DFT results

crystal  symmetry  system  theory  remark  result  lab value
InYB₂N₄  No. 8  -  DFT (PBE)  doubtful  average ε_∞ 6.373; static refractive index n(0) averaged over directions 2.524  -
NaH (sodium hydride)  No. 225  -  DFT (PBE)  -  average ε_∞ 3.151; static refractive index n(0) averaged over directions 1.775; birefringence Δn (n_e − n_o) 0.000  refractive index = 1.47 (at 589 nm, 298 K)
Mo2Se3Te  P3m1  +2.4% biaxial strain in the (0001) plane  PBE+D3(BJ)  doubtful  average ε_∞ 15.89; static refractive index n(0) averaged over directions 3.986  -
NaBiS₂ (sodium bismuth sulfide)  No. 166  at 4.5 GPa  PBE+D3  -  average ε_∞ 8.622  -
PbTiO₃ (lead titanium oxide)  No. 140  -  DFT (PBE)  -  average ε_∞ 8.507; static refractive index n(0) averaged over directions 2.917  PbTiO3 (P4mm): electronic permittivity = 7 (300 K), refractive index = 2.6977 (at 589 nm)
KSe (potassium selenide)  No. 189  -  DFT (PBEsol)  doubtful  average ε_∞ 3.810; static refractive index n(0) averaged over directions 1.952  -
cubic Cs3AlF6  Fm-3m  +1% uniaxial strain along [110]  DFT-LDA  -  average ε_∞ 2.337; static refractive index n(0) averaged over directions 1.529  -
zinc-blende CdS  F-43m  -1.5% biaxial strain in the (001) plane, other dimensions held  DFT (PBE)  doubtful  average ε_∞ 6.186; static refractive index n(0) averaged over directions 2.487  unstrained CdS (hawleyite, F-43m): refractive index = 2.5 (at 589 nm); unstrained CdS (zincblende, F-43m): electronic permittivity = 5.27
vacancy-ordered double perovskite PbCs₂Cl₆  -  at 6 GPa  DFT (PBE)  doubtful  average ε_∞ 4.267; static refractive index n(0) averaged over directions 2.066  -
wurtzite AlSb  -  +4.5% shear strain between [1-100] and [0001]  DFT (PBEsol)  doubtful  average ε_∞ 11.81  unstrained AlSb (cubic, F-43m): electronic permittivity = 9.88
B3Sb2As  Imm2  +0.75% biaxial strain in the (001) plane  DFT (PBEsol)  doubtful  average ε_∞ 11.16; static refractive index n(0) averaged over directions 3.340  -
La2O2Se  P-3m1  +1% biaxial strain in the (10-10) plane  DFT-LDA  -  average ε_∞ 5.724; static refractive index n(0) averaged over directions 2.392  -